monoclinic Y2Pt6Al(001) surface in C2/m, 3 Pt termination above Y by r2SCAN meta-GGA -> surface energy 0.9 J/m²
hexagonal La2O3(01-11) surface, O termination above La by r2SCAN meta-GGA -> surface energy 0.8 J/m²
Na2VO(P2O7) in P21/c, (100) surface, ending in O (out of NaO) over Na (out of NaO) and OP by r²SCAN+U -> surface energy 0.6 J/m²
orthorhombic BaNb2O6(110) surface in C2221, NbO2 termination above BaNbO3 by r2SCAN meta-GGA -> surface energy 1.1 J/m²
tetragonal FeNi4(121) surface in I4/m, FeNi4 termination above FeNi4 by r2SCAN meta-GGA -> surface energy 2.1 J/m²
hexagonal Pr2Co2I(10-10) surface in P63/mmc, Co2I termination above 4 Pr by r²SCAN+rVV10 -> surface energy 1.2 J/m²
rhombohedral Sn5Te6(0001) surface in R-3m, Te termination above Sn by r²SCAN+rVV10 -> surface energy 0.2 J/m²
orthorhombic ZnScCrS4(110) surface in Imma, a half-occupied layer of Zn termination above S by r2SCAN meta-GGA -> surface energy 0.7 J/m²
RbScO2 in R-3m, (10-14) surface, ending in O over RbSc by r2SCAN meta-GGA -> surface energy 0.5 J/m²
tetragonal ZnNi(CN)4(111) surface in P42/mcm, a half-occupied layer of Ni termination above ZnCN by r2SCAN meta-GGA -> surface energy 0.7 J/m²
orthorhombic NdPdSn(001) surface in Pnma, PdSn termination above Nd by r2SCAN meta-GGA -> surface energy 1.3 J/m²
NdP in Fm-3m, (110) surface, ending in half a plane of NdP over NdP by r2SCAN meta-GGA -> surface energy 1.1 J/m²
cubic HfGe(100) surface in Fm-3m, HfGe termination above HfGe by r2SCAN meta-GGA -> surface energy 1.0 J/m²
trigonal TlScMo2O8(10-12) surface in P-3m1, O termination above O by r2SCAN meta-GGA -> surface energy 0.3 J/m²
triclinic C6H8Ag2N4O6S(11-1) surface in P-1, H (out of AgCHO) termination above HO (out of HO2), a half-occupied layer of H, CNO, a half-occupied layer of H, O (out of HO2), AgH, CH2N2SO, C, AgCO (out of AgCHO) and H by r²SCAN+rVV10 -> surface energy 0.3 J/m²
monoclinic LiPrO2(001) surface in P21/c, O termination above LiPrO by r2SCAN meta-GGA -> surface energy 1.2 J/m²
orthorhombic Pr2TiO5(110) surface in Pnma, 2 O (out of 3 O) termination above O (out of 3 O) and Ti by r2SCAN meta-GGA -> surface energy 0.9 J/m²
fcc Rh(110) surface, Rh termination above Rh by r2SCAN meta-GGA -> surface energy 2.7 J/m²
tetragonal La2MoO5(101) surface in I4/m, O termination above LaO by r²SCAN+U -> surface energy 0.7 J/m²
Cu2CdGeTe2Se2 in C2, (001) surface, ending in half a plane of Cd over Te by r²SCAN+rVV10 -> surface energy 0.6 J/m²
rhombohedral SrZrAs2(10-14) surface in R-3m, As termination above SrZr by r²SCAN+rVV10 -> surface energy 0.7 J/m²
rock salt ZnSe(100) surface, ZnSe termination above ZnSe by r2SCAN meta-GGA -> surface energy 0.3 J/m² [experiment: ZnSe (F-43m): surface energy 0.6 J/m² ((110) face, fracture energy, fracture experiments)]
TiVO4 in C2/m, (001) surface, ending in O over O and Ti by r²SCAN+U -> surface energy 0.9 J/m²
triclinic SnSO4(001) surface in P-1, O termination above Sn by r²SCAN+rVV10 -> surface energy 0.2 J/m²